Calculated properties

formula	space group	system	functional	remark	result
bare (0001) surface of α-Al2O3	-	surface Al atom (bonded to 3 O, and to N of the adsorbate; 0.4 Å above the adsorbate-free surface's top heavy atom) beside intact adsorbed NH, coverage = 0.73/nm2	PBEsol ΔSCF on r2SCAN+rVV10 geometries	its calibration, in a metal, may not carry over	core-level Al 2p3/2 binding energy (from the vacuum level of the adsorbate-free surface, calibrated to one measured line) 78.52 eV
diamond-cubic Ge	Fd-3m, #227	Au_Ge center, at the measured lattice, charge -2, spin 1/2, about Cs symmetry, nucleus: Ge with 4 Ge at 2.43 to 2.46 Å, 6.12 Å from the atom with the most spin	HSE06 hybrid DFT	sensitive to the k-mesh	net spin on the atom (in its Voronoi cell) 0.015 electrons; net s spin on the atom (in its PAW sphere) 0.002 electrons; net p spin on the atom (in its PAW sphere) 0.008 electrons
Pt(111) (clean surface)	-	C atom (in C6H18HfN3; bonded to 3 H and N; one of 6 alike) of the adsorbed product of the step Hf(NMe2)4 → Hf(NMe2)3* + NMe2*, coverage = 0.94/nm2	r2SCAN ΔSCF on r2SCAN+rVV10 geometries	not checked against measurements; the program warned about the relaxation's electronic state; the product may have lower forms	initial-state part of the C 1s shift (relative to C bonded to 3 H and N in gaseous Hf(NMe2)4, a mean over 8 such atoms, after adding the adsorbate-free surface's work function) 1.88 eV
HfO2 (amorphous, 6.7 surface OH per nm²)	-	intact adsorbed Ta(NMe2)5, coverage = 0.84/nm2	r2SCAN on r2SCAN+rVV10 geometries	one small patch, and a learned potential made the glass; a bond of the surface opens	shift of the vacuum level by the adsorbate (relative to the adsorbate-free surface) -0.45 eV
zinc-blende GaSb	-	V_Sb-H_i associate, +2 charge state, C_3v configuration	PBEsol at r2SCAN's lattice	-	bond length H-Ga (at the defect, 64-site cell, one k-point) 1.597 Å
amorphous Ga-Zn oxide (Ga:Zn = 1:2)	-	Zn atom (bonded to 3 O; to 4 O without the defect; 2.36 Å from the defect) at an O vacancy holding two H (charge +2; as one H on metal and a hydroxyl; the missing O was bonded to 4 Zn; nearest metals Zn at 1.8 Å, Zn at 1.9 Å, Zn at 2.1 Å, Zn at 2.4 Å and Zn at 3.4 Å)	r2SCAN meta-GGA	not checked against measurements; a learned potential made the glass; without the cell's charged background, about 0.2 eV higher per unit of positive charge; with the core hole its sign may differ	initial-state Zn 1s binding-energy shift (relative to its element's mean in the defect-free film) 1.29 eV; initial-state Zn 1s binding-energy shift (relative to the same atom without the defect) 0.75 eV
an antiparallel bilayer of GaSe-type AlSe on PtSe2 in AbC BaaB stacking	-	sites lettered from the bottom, anions in capitals, strained to a common lattice	optB86b-vdW	not checked against measurements	valence band maximum relative to the vacuum above -5.484 eV; conduction band minimum relative to the vacuum above -4.300 eV
reaction AlH(CH3)2* → AlH(CH3)* + CH3* on Al-terminated RuAl(100) precovered with 2.5 Me-amd per nm²	-	1.61 nm² cell, Me-amd: N,N'-dimethylacetamidinate	harmonic transition-state theory on r2SCAN+rVV10//rev-vdW-DF2	the same calculation in rev-vdW-DF2 missed its lab check on clean surfaces' barriers	log10 of the forward rate constant in s⁻¹ (200 °C) 1.1; log10 of the forward rate constant in s⁻¹ (300 °C) 3.3; log10 of the forward rate constant in s⁻¹ (400 °C) 4.8; log10 of the backward rate constant in s⁻¹ (300 °C, per site at unit coverages) 5.1; log10 of the reaction probability per collision from the gas (300 °C, if the layer doesn't block it) 0.0
4H-CSi	-	Ge_Si-Mg_Si associate, at the h site of Si and the k site of Si, spin moment 3 μB in charge state +1 and 2 μB in charge state 0	HSE06 hybrid DFT	the pair isn't bound at some charges; such barriers missed their lab check, and real ones can be far lower	classical capture barrier from the configuration-coordinate curves (hole capture at charge 0) 0.00 eV; Marcus capture barrier (hole capture at charge 0) 0.00 eV
amorphous In-Ga-Zn-O (In:Ga:Zn = 4:2:3)	-	O atom (of a hydroxyl; neighbours Zn at 1.98 Å (which has 4 O), In at 2.17 Å (5 O), In at 2.58 Å (5 O); H at 0.982 Å; 0.98 Å from the defect) at interstitial H (charge +1; as a hydroxyl; nearest metals Zn at 2.5 Å, In at 2.6 Å, In at 2.9 Å, In at 3.1 Å and Ga at 3.2 Å)	LAK with a full core hole on r2SCAN geometries	such values missed their lab check; a learned potential made the glass	shift of the onset of the O K-edge absorption (relative to the same atom without the defect) 2.06 eV; shift of the centroid of the O K-edge absorption (relative to the same atom without the defect) 0.46 eV
single Ni atom adsorbed on clean TiC(100)	-	-	transition-state theory on r2SCAN+rVV10	this method missed its lab check on barriers; only a scale, as the barrier is under 3 kT	rate per path of hopping in the easiest direction (400 °C) 3e+11 s⁻¹
(2×1) Si0.5Ge0.5(100) with one hydrogen atom chemisorbed on each atom of the surface dimers	-	etch step (*Ge)(*Si)GeH2 + H(g) → (*Ge)GeH3 + *Si• (H• breaking the Ge-Si back bond, from the Ge side; once the site has reacted with 1 H2), at a site with one Ge that starts bonded to H at 1.53, H at 1.54, Si at 2.39 and Ge at 2.43 Å, whose 2.39 Å bond breaks, 1.22 nm² cell	r2SCAN+rVV10	this method missed its lab check on barriers; for an etchant aimed at that atom, though a free one may go elsewhere; no saddle was found; one random arrangement of the alloy; semilocal DFT tends to lower or remove radicals' barriers	activation barrier (from the start of the path) 0.00 eV
2H-AlN	-	Au_Al center, charge -1, spin 1/2, about C3v symmetry, nucleus: N with 4 Al at 1.91 Å, 3.05 Å from the atom with the most spin	r2SCAN on HSE06 geometries	in a test radical the isotropic part was over 25% off the all-electron value	isotropic ¹⁴N hyperfine coupling a 11.6 MHz; axial ¹⁴N hyperfine coupling b (A∥ = a + 2b) 2.10 MHz
amorphous In-Ga-Zn-O (In:Ga:Zn = 3:1:1)	-	O atom (bonded to 2 In and 1 Ga at 1.91 to 2.15 Å), pristine structure from quench run 5	r2SCAN meta-GGA	such values missed their lab check; a learned potential made the glass	quadrupole coupling C_Q of ¹⁷O 5.50 MHz; field-gradient asymmetry η 0.11
initially bare monoclinic WO3 (001) surface after exchanging 1.8 O nm⁻² for 2 F apiece	-	reaction O(surface) + F2(g) → 2 F(surface) + 1/2 O2(g), 1.08 nm² surface cell	RPBE//r2SCAN+rVV10	not checked against measurements	mean reaction energy (from zero up to this coverage) -3.13 eV
thermal ALD of ScSi on Sc/Si-terminated ScSi(010) (axes c < a < b) from Sc(Me-amd)Cp2, then SiHCl3, then H2	-	doses: 10 Pa for 2 s then 100 Pa for 10 s then 100 Pa for 10 s, with 5 s purges, Me-amd: N,N'-dimethylacetamidinate	a mean-field microkinetic model on optB88-vdW//rev-vdW-DF2 (worse than guessing on published processes)	this model missed its lab check; the model has no silicide that is richer in Si; the precursor already loosens a ligand as it lands; the model has no sink for the precursor's carbon, so any that stays limits growth; some by-products' volatility is assumed; saturation is unsure, as dense layers rebuild the surface; no growth of ScSi, with solid C favoured; that may be false, as this functional puts deposition too far uphill; not yet steady	net Sc growth per cycle (400 °C) 0.028 atoms/nm²
pristine MgO(100)	-	ordered monolayer of the thiol C18H38S (R-SH → RS* + H*, R = octadecyl, H* on a surface anion), molecules packed at 3.25 per nm², 2 to a cell	optB88-vdW on rev-vdW-DF2 geometries	this kind of calculation missed its lab check; such changes were mostly too negative; protons moved, so the layer isn't quite the equation's product	change in work function on coating (the step in the vacuum level, with no band bending) 0.58 eV
dangling bond on Si back-bonded to one Ge, one O and one Si near the interface between SiO2 and Si0.5Ge0.5(001) strained to the Si lattice	-	0.7 Å into the Si0.5Ge0.5 from interface 2, total charge 0, reaction: Si-H → H in one of that atom's back bonds	HISS	one path at one site in one model; the same calculation in HSE06 missed its lab check	forward barrier 2.16 eV; reverse barrier 0.11 eV; reaction energy (final less initial state) 2.06 eV
a-In-Ga-O (cation ratio In:Ga = 1:2)	-	O atom (bonded to 3 In and 1 Ga; 3.45 Å from the defect) at interstitial H (charge -1; as a hydroxyl; nearest metals Ga at 2.4 Å, In at 2.8 Å, Ga at 2.9 Å, Ga at 3.1 Å and Ga at 3.4 Å)	r2SCAN meta-GGA	such values missed their lab check; a learned potential made the glass; metals trap two of the electrons, and in HSE06 such forms are almost never as stable as charge +1; the sign means little, as η is near 1	quadrupole coupling C_Q of ¹⁷O 2.06 MHz; field-gradient asymmetry η 0.90
antiferrodistortive O3SrTi	-	Rh_Ti center, total magnetic moment 2 μB for q = +1 and 1 μB for q = 0	DD-r2SCAN	depends on the cell's size; may include a distortion of the host itself; such barriers missed their lab check, and real ones can be far lower	Marcus capture barrier (electron capture at charge +1) 0.86 eV; Marcus capture barrier (hole capture at charge 0) 0.03 eV
a Ge vacancy near the interface of GeO2 on Ge(001)	-	7.9 Å into the Ge from interface 1, at a site bonded to 4 Ge	HISS	one site in one model; not converged with the cell's size; the same calculation in HSE06 missed its lab check	transition level above valence band of Ge (0/-1) 0.22 eV; transition level above valence band of Ge (-1/-2) 0.47 eV; transition level above valence band of Ge (-2/-3) 0.86 eV
elementary reaction SiH2I2* → SiH2I* + I* on the Si-terminated (111) surface of C54-phase TiSi2 at a preadsorbed Cl coverage of 10.3 nm⁻²	-	surface cell area 1.36 nm²	harmonic transition-state theory on RPBE//rev-vdW-DF2	the surface itself rearranges; the layer rearranges into a lower form than its reference; the layer has a lower arrangement that the search missed; the barrier may be too high, as the path starts above the reactants' lowest state; counts from the reactant's rearranged layer; the top may be too high, as its layer is in a higher form than the reactant's; may include a further rebuilding of the surface; no saddle was found on the path; the reactant is unbound in this method, so this means little	log10 of the forward rate constant in s⁻¹ (200 °C) -18.6; log10 of the forward rate constant in s⁻¹ (300 °C) -12.9; log10 of the forward rate constant in s⁻¹ (400 °C) -8.9
gaseous Rh(MeCp)(CO)2	-	name: dicarbonyl(methylcyclopentadienyl)rhodium	binary-encounter-Bethe (BEB) theory on G0W0 levels//ωB97X-D3(BJ)	not checked against measurements	electron-impact ionization rate coefficient (Maxwellian electrons, kT = 2 eV) 1.2e-15 m³/s; electron-impact ionization rate coefficient (Maxwellian electrons, kT = 3 eV) 7.3e-15 m³/s; electron-impact ionization rate coefficient (Maxwellian electrons, kT = 5 eV) 4e-14 m³/s; electron-impact ionization rate coefficient (Maxwellian electrons, kT = 10 eV) 1.9e-13 m³/s
SiMe3(NMe2) adsorbed on GaAs(100)-(2×2), ending in As dimers with one H each	-	intact molecule, surface coverage 0.78 nm^-2	r2SCAN+rVV10	not checked against measurements; at best metastable, as a reacted form is lower in r2SCAN+rVV10	adsorption energy (negative if bound) -0.64 eV
molybdenite (MoS2)	P6_3/mmc, #194	N_S-W_Mo associate, 2H polytype, at the measured lattice, charge 0, Cs symmetry, local vibrational mode: the 2nd highest of 3	GGA-PBEsol	-	harmonic wavenumber 569 cm-1
diamond (C)	-	Al_C-N_C associate, charge -1, spin 1/2, about Cs symmetry, nucleus: C with 3 C at 1.49 to 1.50 Å, with the most spin	PBEsol on HSE06 geometries	-	isotropic ¹³C hyperfine coupling a 141 MHz; axial ¹³C hyperfine coupling b (A∥ = a + 2b) 53.6 MHz; net spin on the atom (in its Voronoi cell) 0.452 electrons
CH3C(O)OOH + SiH2(OH)2 → CH3COOH + SiH(OH)3 (in water)	-	undissociated species, c = 1 mol/L, pure H2O as implicit solvent only	DLPNO-CCSD(T)/CBS//B3LYP-D4 plus ωB97M-V/SMD solvation	checked against only a few measurements	Gibbs energy of reaction at 25 °C -461.5 kJ/mol
a-InGaZnO4 model prepared by cooling at 3 K/ps	-	O atom (neighbours Ga at 1.79 Å (which has 4 O), In at 2.08 Å (6 O), In at 2.19 Å (6 O)), defect-free, melt-quenched sample 7, broadened by 1 eV, energy scale aligned to the experimental peak of ZnO	r2SCAN with a full core hole	such values missed their lab check; a learned potential made the glass	onset of the O K-edge absorption (where the cross-section reaches 0.25 Mb) 532.00 eV; centroid of the O K-edge absorption (over 528 to 548 eV) 538.79 eV; peak energy of the O K-edge absorption (1st of 3 peaks) 533.3 eV; peak energy of the O K-edge absorption (2nd of 3 peaks) 535.6 eV; peak energy of the O K-edge absorption (3rd of 3 peaks) 547.0 eV
RuCl4 on B-precovered Ru(0001) (23.6 B/nm²)	-	surface cell area 1.02 nm²	rev-vdW-DF2	the surface itself rearranges; a bond is so stretched that an adsorbate may be little more than its pieces; an adsorbed state may be short-lived; the layer has a lower arrangement that the search missed; the search may have missed a lower arrangement of the layer	shortest bond from adsorbate Ru to surface B 2.03 Å; shortest bond from adsorbate Cl to surface B 1.77 Å; longest Ru-Cl bond length within the adsorbate 2.44 Å
reaction Co(Me-amd)2(g) + 4 SiH3Cl(g) → CoSi2(s) + 2 CH3CHNCH3(g) + 2 SiCl2(g) + 2 HCN(g) + 7 H2(g)	-	Me-amd: N,N'-dimethylacetamidinate	rev-vdW-DF2	this method missed its lab check, putting depositions too far uphill	electronic reaction energy 3.52 eV; reaction free energy with each gas at 1 bar (200 °C) -2.09 eV; reaction free energy with each gas at 1 bar (300 °C) -3.10 eV; reaction free energy with each gas at 1 bar (400 °C) -4.11 eV
H2O + In(OH)2(OInCl2(H2O))(H2O) = InCl2(OH)(H2O) + In(OH)3(H2O) (aqueous, left to right)	-	undissociated species, c = 1 mol/L, pure H2O as implicit solvent only	ωB97M-V/C-PCM//B3LYP-D4	checked against only a few measurements	Gibbs energy of reaction at 25 °C 45.7 kJ/mol
oxidation of the Ge-Ge bond of cluster-model germanium, GeH(GeH3)2-GeH3, by H2O2 with added F⁻ in water	-	3 additional explicit water molecules, 1 M preassociated etchant, single-step oxidation	LC-ωPBE-D3(BJ)/SMD//B3LYP-D4	this method missed its lab check; ωB97M-V's barriers for Ge and SiGe are far above those from measured etch rates	Gibbs energy barrier at 25 °C (largest rise from the reactants or any minimum reached first) 189.7 kJ/mol; log10 of the Eyring rate per bond in s⁻¹ (25 °C, 1 mol/L of preassociated etchant) -20.4